Simulation summary

r2SCAN+rVV10 predicts that CsTlMgBr4 (space group P21/m) has an average electron effective mass of 0.80 mₑ. r2SCAN+U+rVV10 gives KTl2TiCl6 (space group P-1) an average electron effective mass of 5.00 mₑ. r2SCAN gives orthorhombic CsBrF2 (space group Pnma) an average electron effective mass of 3.40 mₑ. r2SCAN predicts that rhombohedral lithium scandium indium sulfide (Li4Sc3InS8) (space group R-3m) has an average electron effective mass of 0.45 mₑ. r2SCAN predicts that tetragonal LaAc(AsO4)2 (space group I-4m2) has an average electron effective mass of 0.53 mₑ. r2SCAN predicts that monoclinic zinc manganese gallium sulfide (ZnMnGa4S8) (space group C2) has an average electron effective mass of 0.38 mₑ. r2SCAN+rVV10 predicts that monoclinic C6H8ClNO (space group P2_1/c) has an average electron effective mass of 25.00 mₑ. r2SCAN+U gives FeTi2O5 (space group Cmcm) an average electron effective mass of 3.00 mₑ.